Compound & Symmetry & Method & Volume [Å³/atom] \\
\hline
Rb₃S₃Si & #12 & r²SCAN+rVV10 & 29.8 \\
CdMn₄O₅ & #82 & PBE+U & 14.5 \\